Simulation summary

Within rev-vdW-DF2, VWS3Se in R3m is found to have a D_calc of 6.260 g/cm³, an avg. NN distance rNN of 2.403 Å, a lattice constant a of 3.201 Å, a c-axis lattice parameter of 36.77 Å and a mean distance d_avg of the 6 nearest atoms from the V site of 2.411 Å.
Within DFT-r2SCAN, PbSn₃Te₄ in Pm-3m is found to have a D_calc of 6.752 g/cm³, an avg. NN distance rNN of 3.208 Å, a lattice constant a of 6.415 Å and a mean distance d_avg of the 6 nearest atoms from the Sn site of 3.208 Å.